Simulation summary

monoclinic Au$_3$LaGe$_2$ (C2/m, monoclinic) was studied in r2SCAN, where its number of electrons in occupied 4s states per Ge atom equals 1.6, its centroid of the occupied Ge 4s PDOS (E$_F$ = 0) equals -8.76 eV, its number of electrons in occupied 4p states per Ge atom equals 3.0 and its centroid of the occupied Ge 4p PDOS (E$_F$ = 0) equals -3.45 eV.

Within r2SCAN+rVV10, Ga3AsTeSe2 (Cm) is found to have a number of electrons in occupied 4s states per Ga atom of 1.1, a centre of gravity of the occupied Ga 4s states with respect to the top of the valence band of -7.41 eV, a number of electrons in occupied 4p states per Ga atom of 1.8, a number of electrons in occupied 4s states per As atom of 1.4, a centre of gravity of the occupied As 4s states with respect to the top of the valence band of -11.33 eV and a number of electrons in occupied 4p states per As atom of 3.6.